Within r²SCAN, SrMg5Ge2 (space group Immm) is found to have an interband ε2 (3 eV) of 21 and an interband ε2 (5 eV) of 3.8.